First-principles data

Compound & Symmetry & System & Method & Share of the heat-carrying phonons' scattering that is by four-phonon collisions at 500 K by the Boltzmann equation in r2SCAN+U [%] & Free path beyond which half of the heat is carried at 500 K by the Boltzmann equation in r2SCAN+U [nm] \\
\hline
σ-Ni2P2O7 & P21/c & temperature: 500 & r2SCAN+U & 25.0 & 12.2 \\